Simulation summary

When Hf<sub>3</sub>TiSe<sub>8</sub> [P1] is calculated with SevenNet-l3i5+D3(BJ) (machine-learned potential), the volume is 21.5 Å³/atom.

When Va<sub>Fe</sub><sup>0</sup> (site 1 of 4) in Ti<sub>3</sub>Fe<sub>8</sub>Al [P3m1] (36-atom cell) is calculated with PBEsol+DMFT, the largest lasting moment of a d shell in the paramagnet is 1.313 μB and the largest instantaneous moment of a d shell is 2.153 μB.

We ran rVV10 on Ti<sub>Hf</sub> in HfFe<sub>4</sub>Pt [F-43m] (1 in 4) (remark: doubtful: it includes the strain energy of another functional's geometry) and found that its substitution energy is 0.44 eV.

When the SrSeO<sub>3</sub>(001) surface [P2<sub>1</sub>/m] (12.5 Å film) is calculated with WC, the ionization potential is 5.34 eV.

We ran DFT (PBEsol) on the IrPtGe<sub>2</sub>(001) surface [P2<sub>1</sub>/m] (12.4 Å film) and found that its work function is 4.53 eV.

We ran RS-DDH on Va<sub>Lu</sub><sup>0</sup> in Lu<sub>2</sub>GeSiO<sub>7</sub> [Cm] (33-atom cell) and found that its computed widest gap near the Fermi level is 4.067 eV, its computed gap between filled and empty levels is 2.846 eV, its net spin moment of the cell is 3 μB and its largest spin moment on one atom is 0.712 μB.

We ran SevenNet-l3i5 (machine-learned potential) on B<sub>Si</sub> (site 2 of 2) in HfSiC<sub>2</sub> [P6<sub>3</sub>mc] (1 in 12) and found that its substitution energy is 2.63 eV.

When Va<sub>Au</sub><sup>0</sup> in Pt<sub>4</sub>AuCu [P4/mmm] (24-atom cell, from the pure elements) is calculated with r2SCAN meta-GGA, the formation energy is 0.83 eV.

When Hg<sub>Al</sub> in Mg<sub>6</sub>ZnAl [P-6m2] (1 in 6) is calculated with optPBE-vdW (remark: doubtful: it includes the strain energy of another functional's geometry), the substitution energy is -0.47 eV.

When Al<sub>2</sub>GaB<sub>3</sub>N<sub>6</sub> [P31m] is calculated with SCAN, the computed band gap is 4.48 eV.

When Sn<sub>I</sub> in IOF<sub>3</sub> [P2<sub>1</sub>2<sub>1</sub>2<sub>1</sub>] (12.5% Sn) is calculated with r2SCAN+D3(BJ), the net spin moment of the cell is 1 μB and the largest spin moment on one atom is 0.204 μB.

When Mg<sub>4</sub>TeS<sub>3</sub> [Amm2] is calculated with HSE06 hybrid DFT, the density is 2.558 g/cm³, the mean distance to the nearest neighbour is 2.483 Å, the lattice constant a is 4.192 Å, the lattice constant b is 9.693 Å, the lattice constant c is 10.26 Å and the mean distance from Te to its 4 nearest neighbours is 2.729 Å.